First-principles data

Si–N bond cleavage by aqueous HF<sub>2</sub>⁻ in the silicon nitride cluster model Si(NH<sub>2</sub>)F<sub>2</sub>-N(SiH<sub>3</sub>)<sub>2</sub>, associative attack at 1 molar etchant, with 3 more water molecules included explicitly
functional: PBE0-D3(BJ)/SMD//B3LYP-D4
remark: this method missed its lab check
ΔG<sub>RC</sub> relative to isolated reactants (T = 25 °C): 27.9 kJ/mol
G(TS1) − G(separated reactants) for Si–F formation at 25 °C: 39.2 kJ/mol
free energy of intermediate 1 (adduct) at 25 °C with respect to the separated reactants: -1.4 kJ/mol
Gibbs free energy change from the isolated reactants to the second transition state (involving 2 H transfers) at 25 °C: 5.6 kJ/mol
G<sub>rel</sub> of intermediate 2 (adduct, 25 °C, reference: reactants at infinite separation): -25.8 kJ/mol
Gibbs free energy of TS3 (Si-O bond formation) relative to the separated reactants at 25 °C: -1.0 kJ/mol

wet-etch step in which aqueous HF<sub>2</sub>⁻ breaks the Si-H bond of the silicon model cluster SiH(SiH<sub>3</sub>)<sub>2</sub>-H, 1 further explicit water, etchant at 1 mol/L, associative path
functional: ωB97M-V/C-PCM//B3LYP-D4
remark: this method missed its lab check; with so few waters the separated reactants lie too high, so the etchant seems too reactive
ΔG<sub>RC</sub> relative to isolated reactants (T = 25 °C): 37.7 kJ/mol
G(TS1) − G(separated reactants) for Si–F formation at 25 °C: 64.7 kJ/mol
ΔG(INT) vs. separated reactants (adduct, 25 °C): 58.9 kJ/mol
Gibbs energy of the second transition state relative to the separated reactants (Si-F forms, Si-H breaks and H transfer, 25 °C): 87.1 kJ/mol
relative free energy of the product complex (PC) at 25 °C, with the sum of the isolated reactants set to zero: -48.5 kJ/mol

cleavage of the Ge–Si bond by HF in water for the Ge(OH)<sub>3</sub>-SiH<sub>3</sub> cluster model of SiGe, associative attack at 1 molar etchant, with 3 more water molecules included explicitly
functional: ωB97M-V/C-PCM//B3LYP-D4
remark: this method missed its lab check
ΔG<sub>RC</sub> relative to isolated reactants (T = 25 °C): 30.4 kJ/mol
free energy of intermediate 1 (adduct) at 25 °C with respect to the separated reactants: 40.4 kJ/mol
G<sub>rel</sub> of intermediate 2 after bond scission and attachment of a new group to the center (25 °C, reference: separated reactants): 183.4 kJ/mol
relative free energy of the product complex (PC) at 25 °C, with the sum of the isolated reactants set to zero: -11.3 kJ/mol

reaction SiF<sub>3</sub>-OSiH<sub>3</sub> + HF + HCl (aq, Si-O cleavage, SiO<sub>2</sub> cluster model), 3 additional explicit water molecules, 1 M preassociated etchant, associative pathway
functional: DLPNO-CCSD(T)/CBS//B3LYP-D4 plus ωB97M-V/SMD solvation
remark: this method missed its lab check
ΔG<sub>RC</sub> relative to isolated reactants (T = 25 °C): 27.4 kJ/mol
G(TS1) − G(separated reactants) for Si–F bond formation with H transfer at 25 °C: 42.4 kJ/mol
free energy of intermediate 1 (adduct) at 25 °C with respect to the separated reactants: 24.8 kJ/mol
G<sub>rel</sub> of intermediate 2 (adduct, 25 °C, reference: reactants at infinite separation): 35.0 kJ/mol
relative Gibbs energy of intermediate 3 (adduct, 25 °C, separated reactants = 0): 23.1 kJ/mol
ΔG(separated reactants → TS4) at 25 °C (H transfer with Si–O bond breaking): 44.2 kJ/mol

aqueous cleavage of the Si-H bond of Si(SiH3)(PH2)(OH)-H (a cluster model of silicon with phosphorus) by HF, associative attack at 1 molar etchant, with 3 more water molecules included explicitly
functional: DLPNO-CCSD(T)/CBS//B3LYP-D4 plus ωB97M-V/SMD solvation
remark: this method missed its lab check
ΔG<sub>RC</sub> relative to isolated reactants (T = 25 °C): 26.6 kJ/mol
ΔG(INT) vs. separated reactants (adduct, 25 °C): 62.3 kJ/mol
G(TS2) − G(separated reactants) for the Si–H bond-breaking and H-transfer step at 25 °C: 75.0 kJ/mol
relative free energy of the product complex (PC) at 25 °C, with the sum of the isolated reactants set to zero: -77.7 kJ/mol

aqueous cleavage of the Si-O bond of Si(OH)F2-OSiH3 (a cluster model of SiO2) by water (helped by acetic acid), associative attack at 1 molar etchant, with 3 more water molecules included explicitly
functional: r2SCAN-D4/SMD//B3LYP-D4
remark: this method missed its lab check
ΔG<sub>RC</sub> relative to isolated reactants (T = 25 °C): 9.1 kJ/mol
G(TS1) − G(separated reactants) for Si–O formation at 25 °C: 29.9 kJ/mol
free energy of intermediate 1 (adduct) at 25 °C with respect to the separated reactants: 13.3 kJ/mol
Gibbs free energy change from the isolated reactants to the second transition state (involving 2 H transfers) at 25 °C: 18.0 kJ/mol
G<sub>rel</sub> of intermediate 2 (adduct, 25 °C, reference: reactants at infinite separation): 19.2 kJ/mol
Gibbs energy ΔG of transition state 3 (hydrogen transfer step) with respect to infinitely separated reactants at 25 °C: 32.8 kJ/mol

Si(OH)-Si + HF<sub>2</sub>⁻ reaction in water (Si–Si cleavage, (111)-like corner of the H-capped Si10 cage), associative attack at 1 molar etchant, with 3 more water molecules included explicitly
functional: LC-ωPBE-D3(BJ)/SMD//B3LYP-D4
remark: this method missed its lab check
ΔG<sub>RC</sub> relative to isolated reactants (T = 25 °C): 20.2 kJ/mol
G(TS1) − G(separated reactants) for Si–F formation at 25 °C: 64.4 kJ/mol
free energy of intermediate 1 (adduct) at 25 °C with respect to the separated reactants: 56.7 kJ/mol
G<sub>rel</sub> of intermediate 2 after bond scission and attachment of a new group to the center (25 °C, reference: separated reactants): 68.9 kJ/mol
Gibbs free energy of TS3 (2 H transfers) relative to the separated reactants at 25 °C: 90.8 kJ/mol
relative free energy of the product complex (PC) at 25 °C, with the sum of the isolated reactants set to zero: -44.2 kJ/mol

aqueous cleavage of the Al-O bond of Al(OH)2(H2O)-OSi(OH)3 (a cluster model of a silicate of Al) by water (helped by NH3), 3 additional explicit water molecules, 1 M etchant, hydrolysis
functional: PBE0-D3(BJ)/SMD//B3LYP-D4
remark: this method missed its lab check; includes the metal's uptake of water; the metal may hold too few waters; forms with a further bridge, which can be much lower, were left out
ΔG<sub>RC</sub> relative to isolated reactants (T = 25 °C): -49.7 kJ/mol
transition-state Gibbs energy with respect to the separated reactants (Al–O scission, 25 °C): 33.6 kJ/mol
relative free energy of the product complex (PC) at 25 °C, with the sum of the isolated reactants set to zero: -36.4 kJ/mol

cleavage of the Si–O bond by HF in water for the Si(OH)<sub>3</sub>-OSi(OH)<sub>3</sub> cluster model of SiO<sub>2</sub>, associative attack at 1 molar etchant, with 3 more water molecules included explicitly
functional: PBE0-D3(BJ)/SMD//B3LYP-D4
remark: this method missed its lab check
ΔG<sub>RC</sub> relative to isolated reactants (T = 25 °C): 8.8 kJ/mol
G(TS1) − G(separated reactants) for Si–F formation at 25 °C: 54.5 kJ/mol
free energy of intermediate 1 (adduct) at 25 °C with respect to the separated reactants: 32.5 kJ/mol
ΔG‡(TS2, H transfer) measured from the separated reactants at 25 °C: 33.4 kJ/mol
G<sub>rel</sub> of intermediate 2 (adduct, 25 °C, reference: reactants at infinite separation): 33.1 kJ/mol
G<sub>rel</sub> of the 3rd TS (Si-O bond-breaking step, T = 25 °C, zero at isolated reactants): 40.3 kJ/mol

the aqueous cleavage of the Al-O bond of AlF2(H2O)-OAl(OH)2(H2O) (a cluster model of Al2O3) by H2O2 (keeping its O-O bond), 3 further explicit waters, etchant at 1 mol/L, a path on which the metal first binds the new group
functional: ωB97M-V/SMD//B3LYP-D4
remark: this method missed its lab check; includes the metal's uptake of water; the metal may hold too few waters; forms with a further bridge, which can be much lower, were left out
ΔG<sub>RC</sub> relative to isolated reactants (T = 25 °C): -12.6 kJ/mol
G(TS1) − G(separated reactants) for Al–O formation at 25 °C: -4.0 kJ/mol
free-energy difference at 25 °C (first intermediate, with the bond intact and a non-water entering group attached to the metal, minus separated reactants): -8.6 kJ/mol
Gibbs free energy change from the isolated reactants to the second transition state (involving 2 H transfers) at 25 °C: 7.9 kJ/mol
Gibbs free energy of the second intermediate (bond intact, new non-water ligand on the metal) relative to the separated reactants at 25 °C: 3.6 kJ/mol
G<sub>rel</sub> of the 3rd TS (Al-O bond-breaking step, T = 25 °C, zero at isolated reactants): 40.7 kJ/mol

the aqueous oxidation of the Si-Ge bond of SiH(GeH3)2-GeH3 (a cluster model of SiGe) by HO2⁻, 3 further explicit waters, etchant at 1 mol/L, multistep oxidation
functional: ωB97M-V/SMD//B3LYP-D4
remark: this method missed its lab check
ΔG<sub>RC</sub> relative to isolated reactants (T = 25 °C): 21.4 kJ/mol
G(TS1) − G(separated reactants) for Si–O formation at 25 °C: 34.3 kJ/mol
ΔG(INT) vs. separated reactants (adduct, 25 °C): 18.1 kJ/mol
relative Gibbs energy of TS2 at 25 °C (forming Ge–O, breaking Si–Ge and O–O, separated reactants = 0): 63.3 kJ/mol
relative free energy of the product complex (PC) at 25 °C, with the sum of the isolated reactants set to zero: -406.5 kJ/mol

aqueous ring-opening hydrolysis of Si(NH<sub>2</sub>)<sub>2</sub>NH(SiH<sub>2</sub>NH)<sub>2</sub> (a cluster representing silicon nitride) via H<sub>3</sub>PO<sub>4</sub>-assisted Si–N cleavage at Si(NH<sub>2</sub>)<sub>2</sub>-NH, associative attack at 1 molar etchant, with 3 more water molecules included explicitly
functional: r2SCAN-D4/SMD//B3LYP-D4
remark: this method missed its lab check
ΔG<sub>RC</sub> relative to isolated reactants (T = 25 °C): -21.6 kJ/mol
G(TS1) − G(separated reactants) for Si–O formation at 25 °C: 22.9 kJ/mol
free energy of intermediate 1 (adduct) at 25 °C with respect to the separated reactants: 5.9 kJ/mol
G<sub>rel</sub> of intermediate 2 (adduct, 25 °C, reference: reactants at infinite separation): -44.7 kJ/mol
Gibbs energy ΔG of transition state 3 (hydrogen transfer step) with respect to infinitely separated reactants at 25 °C: -29.4 kJ/mol
relative Gibbs energy of intermediate 3 (adduct, 25 °C, separated reactants = 0): -37.5 kJ/mol